According to rev-vdW-DF2, the reaction CH2C(O)CHC(CH2)O* + O* → CH2C(O)CHC(CH)O* + OH* on Rh(100) (remark: not checked against measurements) has an energy of reaction with all species adsorbed separately of 0.21 eV.
According to RPBE//rev-vdW-DF2, Cl loss from SiCl2* to give SiCl* and Cl* on the Si-terminated (110) facet of Mo3Si already carrying 8.9 C adatoms per nm² (1.35 nm² cell) (remark: not checked against measurements; the surface itself rearranges; an adsorbed state may be short-lived; the layer rearranges into a higher form than its reference, and a lower one may exist; may include a further rebuilding of the surface) has an energy of reaction with all species adsorbed separately of -0.43 eV.
According to optB88-vdW//rev-vdW-DF2, the reaction Al(iPr-amd)(CH3)2* → Al(iPr-amd)(CH3)* + CH3* on Al-terminated NiAl(100) (iPr-amd: N,N'-diisopropylacetamidinate) (remark: this method puts whole depositions too far uphill) has an energy of reaction with all species adsorbed separately of -0.89 eV.
At the RPBE//rev-vdW-DF2 level, the reaction CH3C(CH)(O)O* + O* → CH3C(C)(O)O* + OH* on the Ir(100) surface (remark: not checked against measurements) shows an energy of reaction with all species adsorbed separately of -0.04 eV.
According to r2SCAN on r2SCAN+rVV10 geometries, the reaction In-O + HF → In-F + H-O of one molecule with one In-O bond in InGaZnO4 in the amorphous state (at one 2.2 Å bond picked for a low transition state, with the attacked In bonded to 5 O, and the leaving O to 2 Zn and 2 In at angles of 103°, 104° and 105° to the bond) (remark: the same calculation in r2SCAN+rVV10 missed its lab check on reaction energies; a learned potential made the glass; other bonds change too; the search is unsure in glasses with a metal; the molecule falls apart with no barrier; includes a lasting rearrangement of the glass) has an energy of reaction from the separated gas molecule and glass, negative when energetically favored of -0.96 eV.
According to RPBE//rev-vdW-DF2, Al(CH3)ClF(ads) → Al(CH3)Cl(ads) + F(ads) on Al-terminated D023-ZrAl3(110) (remark: this method puts whole depositions too far uphill) has an energy of reaction with all species adsorbed separately of 0.23 eV.
According to r2SCAN on r2SCAN+rVV10 geometries, the reaction Si-C + HCl → Si-Cl + H-C of one molecule with one Si-C bond in SiOCN glass (H atomic fraction 11%, model stoichiometry Si40O40N18C10H14) (at one 2.03 Å bond picked for a low transition state, with the attacked Si bonded to 1 O, 1 N and 2 C, and the leaving C to 4 Si at angles of 99°, 115° and 116° to the bond) (remark: the same calculation in r2SCAN+rVV10 missed its lab check on reaction energies; the glass is a bond-switching model) has an energy of reaction from the separated gas molecule and glass, negative when energetically favored of 0.22 eV.
At the RPBE//rev-vdW-DF2 level, the reaction CO2* → CO* + O* on Ru/Si-terminated CsCl-type RuSi(110) precovered with 12.3 O per nm² (0.97 nm² cell) (remark: not checked against measurements; the surface itself rearranges; the layer rearranges into a lower form than its reference; the layer rearranges into a higher form than its reference, and a lower one may exist; the layer has a lower arrangement that the search missed; the search may have missed a lower arrangement of the layer; may include a further rebuilding of the surface) shows an energy of reaction with all species adsorbed separately of 0.03 eV.
According to rev-vdW-DF2, the reaction Al(N(CH3)2)(iPr-amd)* → Al(iPr-amd)* + N(CH3)2* on Al/Cu-terminated θ-CuAl2(101) (iPr-amd: N,N'-diisopropylacetamidinate) (remark: this method puts whole depositions too far uphill) has an energy of reaction with all species adsorbed separately of 0.43 eV.
According to HSE06-D3(BJ)//r2SCAN+rVV10, the etch step (*Ge)(*GeH)2Ge• + XeF2(g) → (*Ge)(*GeH)2GeF + XeF(g) (the dangling bond taking F from XeF2) on H-terminated Ge(110) (one H per surface Ge atom) (1.36 nm² cell) (remark: not checked against measurements; other bonds change too) has a net energy change from isolated reactants to isolated products of -2.39 eV, a ΔE (separated reactants → adsorbed products) of -4.69 eV and a desorption energy E_des of the volatile product of 2.30 eV.
According to RPBE//rev-vdW-DF2, HfF3(ads) → HfF2(ads) + F(ads) on HfN(100) with mixed Hf/N termination (remark: this method puts whole depositions too far uphill) has an energy of reaction with all species adsorbed separately of 0.28 eV.
According to optB88-vdW//rev-vdW-DF2, the decomposition of surface-bound CH3CH2OH to surface-bound CH3CH2O and H on Ru(0001) with 4.9 coadsorbed C2H5 per nm² (1.02 nm² cell) (remark: not checked against measurements; the layer has a lower arrangement that the search missed; the search may have missed a lower arrangement of the layer) has an energy of reaction with all species adsorbed separately of -0.54 eV.
According to r2SCAN+rVV10, the etch step (*Ge)2(*SiF)SiF + F(g) → Si-F-Si, with the radical bridging the two atoms whose bond has parted (F• breaking the Si-Si dimer bond; Ge in place of two of the site's Si neighbours) on (2×1)-reconstructed Si(100) carrying one F on every dimer atom (1.18 nm² cell) (remark: not checked against measurements; the product isn't quite the equation's) has a ΔE (separated reactants → product, best site) of -4.08 eV.
At the r2SCAN+rVV10//rev-vdW-DF2 level, the SiClCH3* fragmentation step giving CH3* + SiCl* on a CoSi2(110) slab with an Co/Si mixed termination (remark: not checked against measurements) shows an energy of reaction with all species adsorbed separately of -0.33 eV.
According to optB88-vdW//rev-vdW-DF2, SiICH3* dissociation to SiCH3* and I* on C54-phase TiSi2(131) with mixed Si/Ti termination (indexed with a < b < c) (remark: not checked against measurements) has an energy of reaction with all species adsorbed separately of -0.88 eV.
At the r2SCAN+rVV10 level, the ligand transfer F* + GeCl4 → Cl* + GeFCl3, which hands Cl to a top Ga atom (originally bonded to 3 F and 2 O) on F-terminated β-Ga2O3(010) (11.6 F/nm²) (1.37 nm² cell) (remark: not checked against measurements; the ligand ends on another atom; the surface is metastable, as it has a lower form) shows an E(separated products) − E(most strongly bound state found) of 1.12 eV.
At the r2SCAN+rVV10//rev-vdW-DF2 level, the reaction OH* → H* + O* on Al/Cu-terminated η2-CuAl(001) (axes b < c < a) (remark: not checked against measurements) shows an energy of reaction with all species adsorbed separately of 0.08 eV.
At the r2SCAN+rVV10//rev-vdW-DF2 level, cyclo[CH2CH2CHCHCH2CHCHCH]* → cyclo[CCHCH2CH2CHCHCH2CH]* + H* on Pt(111) (remark: not checked against measurements) shows an energy of reaction with all species adsorbed separately of -0.06 eV.
At the HSE06-D3(BJ)//r2SCAN+rVV10 level, the reaction Sb(CH3)3(g) → Sb(CH3)2* + CH3* (dissociative adsorption) at the two atoms of one dimer (bare As and bare As) on clean InAs(001)-β2(2×4) (the dimer is a top one, 2.96 nm² cell) (remark: not checked against measurements) shows a ΔE_rxn from the separated reactants to the product, at the most favourable site found of -0.65 eV.
At the PBE0-D3(BJ) on r2SCAN+rVV10 geometries level, the reaction B-O + HBr → B-Br + H-O of one molecule with one B-O bond in BPSG oxide with atomic ratios B/Si = 3/14 and P/Si = 2/14 (simulation cell Si28B6P4O75) (at one 1.37 Å bond picked for a low transition state, with the attacked B bonded to 3 O, and the leaving O to 1 B and 1 Si at an angle of 118° to the bond) (remark: the same calculation in r2SCAN+rVV10 missed its lab check on reaction energies; the glass is a bond-switching model; the attacked bond doesn't fully break) shows an energy of reaction from the separated gas molecule and glass, negative when energetically favored of 0.41 eV.
At the r2SCAN+rVV10 level, the reaction P-O + HBr → P-Br + H-O of one molecule with one P-O bond in amorphous phosphosilicate with a 1:8 phosphorus-to-silicon atom ratio (represented by Si32P4O74) (at one 1.55 Å bond picked as typical, with the attacked P bonded to 4 O, and the leaving O to 1 P and 1 Si at an angle of 152° to the bond) (remark: this method missed its lab check on reaction energies; the glass is a bond-switching model) shows an energy of reaction from the separated gas molecule and glass, negative when energetically favored of 1.19 eV.
At the optB88-vdW//rev-vdW-DF2 level, the reaction Ni(EtCp)2* → Ni(EtCp)* + (EtCp)* on Al-terminated Ni2Al3(10-11) (remark: this method puts whole depositions too far uphill) shows an energy of reaction with all species adsorbed separately of -3.24 eV.
At the r2SCAN+rVV10//rev-vdW-DF2 level, the reaction Si3H8* → SiH3SiH2SiH2* + H* on Si-terminated tetragonal MoSi2(112) precovered with 1.8 C6H6 per nm² (1.65 nm² cell) (remark: not checked against measurements; an adsorbed state may be short-lived) shows an energy of reaction with all species adsorbed separately of -0.74 eV.
At the RPBE//rev-vdW-DF2 level, CHC(O)CHCC(ads) → CHCCHCC(ads) + O(ads) on RuAl(110) with mixed Al/Ru termination (remark: not checked against measurements) shows an energy of reaction with all species adsorbed separately of -0.88 eV.